First-principles data

HfK<sub>2</sub>H<sub>2</sub>F<sub>4</sub> (space group Amm2) by SevenNet-l3i5 (machine-learned potential) (remark: doubtful: the cell and its end members may not have kept one structure) → energy of mixing ΔE<sub>mix</sub> (reference states: K<sub>2</sub>HfH<sub>6</sub> and K<sub>2</sub>HfF<sub>6</sub>, both in space group P-62m) 18.72 meV atom⁻¹